Calculated properties

CoNiSi2 [P4mm] / LDA (VWN) / N(E) within ~0.2 eV of EF: 0.459 states/eV per atom / mean Fermi velocity ⟨vF⟩: 3.422 10⁵ m/s
WSeS [P-6m2], +2.4% biaxial strain in the (0001) plane, other dimensions held / DFT-LDA / effective mass of electrons: 0.42 m_e
CdSiO3 [Cm, #8] / r²SCAN / ρ: 5.253 g cm⁻³ / mean nearest-neighbor separation: 1.798 Å / lattice constant a: 13.33 Å / unit cell dimension b: 2.786 Å / lattice parameter c: 6.722 Å / angle β between the conventional lattice vectors a and c: 107.2 degrees [experimental value: CdSiO3 (P21/c): density 4.928 g/cm³]
Al2Mo [I4/mmm, #139] / PET-OMat-S (machine-learned potential) / mean atomic volume: 15.4 A^3/atom
Ta [Im-3m, #229] / r²SCAN / bulk elastic modulus: 202 GPa [experimental value: bulk modulus 191 GPa (bcc)]
Zn4CdMgO6 [P2/m, #10], under biaxial strain of +1.6% in the (001) plane, other dimensions fixed / GGA-PBE (remark: doubtful) / hole conductivity effective mass (directional harmonic mean): 0.762 m_e
Ti2ZrHfO8 [Amm2, #38] / GGA-PBE / lattice constant a: 3.512 Å / unit cell dimension b: 7.012 Å / lattice parameter c: 10.55 Å / ρ: 6.308 g cm⁻³ / mean nearest-neighbor separation: 1.985 Å
HfZr3O8 [P2] / SevenNet-0 (machine-learned potential) / bulk elastic modulus: 152 GPa